Compound & Symmetry & Case & Method & Remark & Result \\
\hline
F-covered α-cristobalite SiO$_{2}$(101) (F coverage = 4.9 nm⁻²) & - & surface Si atom (bonded to F and 3 O; 1.4 Å below the surface's top heavy atom; one of 4 alike) & r2SCAN on r2SCAN+rVV10 geometries & - & ground-state partial charge on Si from Bader analysis 3.24 e; net Bader charge of the core-ionized silicon atom, core-hole charge included 3.55 e \\
beta-Si$_{3}$N$_{4}$ (0001) (clean surface) & - & surface Si atom (bonded to 3 N, and to Cl of the adsorbate; 0.3 Å below the adsorbate-free surface's top heavy atom; one of 2 alike) beside intact adsorbed SiCl4, surface coverage 0.67 nm⁻² & r2SCAN on r2SCAN+rVV10 geometries & the surface is metastable, as it has a lower form; at best metastable, as a reacted form is lower & ground-state partial charge on Si from Bader analysis 2.99 e; net Bader charge of the core-ionized silicon atom, core-hole charge included 2.79 e; initial-state Si 2p3/2 CLS range over like atoms (max − min) 0.18 eV \\
Si(100)-(2×1) with the dangling bond of every dimer atom saturated by one F & - & surface Si atom (bonded to F and 2 Si, and to O of the adsorbate; 1.4 Å below the adsorbate-free surface's top heavy atom) beside reacted acetic acid (inserted into a surface Si-Si bond), surface coverage 0.85 nm⁻² & r2SCAN on r2SCAN+rVV10 geometries & other products may be lower & ground-state partial charge on Si from Bader analysis 1.56 e; net Bader charge of the core-ionized silicon atom, core-hole charge included 0.90 e \\
clean NiSi(010) (Pnma setting, b the shortest axis) & - & Si atom (bonded to 3 N, and to Ni of the surface) of intact adsorbed SiH(NMe2)3, surface coverage 0.89 nm⁻² & r2SCAN on r2SCAN+rVV10 geometries & the thin slab distorts; the surface is metastable, as it has a lower form; at best metastable, as a reacted form is lower & ground-state partial charge on Si from Bader analysis 2.58 e; net Bader charge of the core-ionized silicon atom, core-hole charge included 2.01 e; core-hole-induced increase in the adsorbate's Bader electron count (overestimates CT) 1.06 \\
4H-SiC & P63mc & F on C's site next to P on C's site, 4H polytype, charge +2, on the C site with 4 Si at 1.89 Å & r2SCAN & - & net Bader charge of one silicon atom located 1.9 Å from the centre of the defect 1.86 e; net Bader charge of one silicon atom located 2.4 Å from the centre of the defect 2.79 e; 2-atom average QTAIM charge for the lower-valued of 2 kinds of Si site 2.5 Å from the defect centre 2.68 e; Bader charge of one Si atom 2.5 Å from the defect center (higher value of the 2 types at that distance) 2.81 e; mean QTAIM charge q(C) of 2 atoms 2.5 Å from the centre of the defect -2.75 e; net Bader charge of one silicon atom located 2.9 Å from the centre of the defect 2.75 e \\